Calculated properties

With r²SCAN, we obtain for an O atom (bonded to 2 In and 1 Ga; 2.73 Å from the defect) at interstitial H (charge -1; as H on metal; nearest metals In at 1.8 Å, In at 2.0 Å, Ga at 2.8 Å, Zn at 3.3 Å and Zn at 3.4 Å) in amorphous multicomponent oxide with In, Ga and Zn cations in a mole ratio of 4:2:3 (remark: such values missed their lab check; a learned potential made the glass; usually not the lowest form at this charge; includes a lasting rearrangement of the glass) a quadrupole coupling C_Q of ¹⁷O of 5.10 MHz and a field-gradient asymmetry η of 0.11. With ωB97M-V//ωB97X-D3(BJ), we obtain for the gas-phase dissociative electron attachment e⁻ + AlMe2(hfac) → AlMe(hfac)⁻ + CH3 (hfac: hexafluoroacetylacetonato) (remark: not checked against measurements; a ground state's spin is unsure) a thermochemical threshold energy at 0 K of 1.18 eV. Calculations on gaseous ReH3 (name: rhenium trihydride) with B2GP-PLYP-D3(BJ)//ωB97X-D3(BJ) (remark: not checked against measurements; a ground state's spin is unsure; spin-contaminated) yield a vertical ionization energy of 8.98 eV. Calculations on one CO2 molecule in amorphous organosilicate dielectric (SiCOH) averaging 0.67 methyl groups per silicon atom (simulated as Si₂₇C₁₈O₄₅H₅₄) (saddle-point configuration at one amorphous cell's bottleneck, nearest atom 1.94 Å from the bottleneck center in the gas-free matrix, minimum penetrant–matrix distance O–H 2.41 Å) with r²SCAN+rVV10 (remark: the glass is a bond-switching model; what the saddle joins is unconfirmed; the top is approximate, as no saddle converged) yield a harmonic wavenumber of the guest with the glass held still (highest mode) of 2400 cm-1, a harmonic wavenumber of the guest with the glass held still (2nd highest mode) of 1350 cm-1, a harmonic wavenumber of the guest with the glass held still (3rd highest mode) of 640 cm-1, a harmonic wavenumber of the guest with the glass held still (4th highest mode) of 630 cm-1, a harmonic wavenumber of the guest with the glass held still (5th highest mode) of 120 cm-1 and a harmonic wavenumber of the guest with the glass held still (6th highest mode) of 80 cm-1. With harmonic transition-state theory on RPBE//rev-vdW-DF2, we obtain for the surface reaction CO₂_ads → CO_ads + O_ads on single-crystal Ru(0001) (remark: the reactant is unbound in this method, so this means little) a log10 of the forward rate constant in s⁻¹ (200 °C) of 11.7, a log10 of the forward rate constant in s⁻¹ (300 °C) of 12.0 and a log10 of the forward rate constant in s⁻¹ (400 °C) of 12.3. With HSE06 on r²SCAN geometries, we obtain for an O atom (neighbours Ga at 1.89 Å (which has 3 O), Zn at 1.99 Å (4 O), Zn at 2.01 Å (4 O), Ga at 2.34 Å (5 O); 1.63 Å from the defect) at an O vacancy holding one H (charge -1; as H on metal; the missing O was bonded to 2 Ga and 2 Zn; nearest metals Zn at 2.0 Å, Ga at 2.0 Å, Zn at 2.0 Å, Ga at 2.4 Å and Zn at 3.3 Å) in non-crystalline InGaZnO₄ (remark: such values missed their lab check; a learned potential made the glass; metals trap two of the electrons, and in HSE06 such forms are almost never as stable as charge +1) a quadrupole coupling C_Q of ¹⁷O of 3.61 MHz and a field-gradient asymmetry η of 0.47. Calculations on the gas-phase dissociative electron attachment e⁻ + SeH(OEt) → SeH + OEt⁻ with CCSD(T)//ωB97X-D3(BJ) (remark: not checked against measurements) yield a thermochemical threshold energy at 0 K of 0.55 eV. Calculations on F on O's site next to a vacancy of O in monoclinic ZrO2 (P21/c) (charge 0, spin 1/2, on the O site with 4 Zr at a mean 2.21 Å and the O site with 3 Zr at a mean 2.09 Å, about C1 symmetry, nucleus: Zr with 6 O at 2.09 to 2.26 Å, 3.34 Å from the atom with the most spin) with PBEsol on HSE06 geometries (remark: hardly checked against measurements for such a metal; much of the isotropic part may be the PAW potential's error; the isotropic part is numerically unsure by about 3 MHz; the orbital term is left out, and may be large; the isotropic part lacks core polarization) yield an isotropic ⁹¹Zr hyperfine coupling a of 16.4 MHz. Calculations on a metal with a share of the trapped electrons at an O vacancy holding one H (charge -1; with two electrons trapped on metals) in amorphous multicomponent oxide with In, Ga and Zn cations in a mole ratio of 5:1:3 with LAK ΔSCF on r²SCAN geometries (remark: not checked against measurements; a learned potential made the glass; most sites may ionize in a larger cell; most sites are probably less stable than at charge +1) yield a scatter (1σ) of the core-level In 3d binding-energy shift (over 10 sites where that is In) of 0.19 eV. With ωB97X-D3(BJ), we obtain for gaseous Ta(NH2)5⁻ (doublet, anion of: pentaamidotantalum) a zero-point energy of 3.335 eV. Calculations on the gas-phase dissociative ionization e⁻ + TiCl3(OiPr) → TiCl2(OiPr) + Cl⁺ + 2 e⁻ with ωB97M-V//ωB97X-D3(BJ) (remark: not checked against measurements) yield a thermochemical threshold energy at 0 K of 16.80 eV. Calculations on the gas-phase dissociation TaO(OH)2 → TaO(OH) + OH with r²SCAN-D4//ωB97X-D3(BJ) (remark: not checked against measurements) yield a bond dissociation energy at 0 K of 5.59 eV.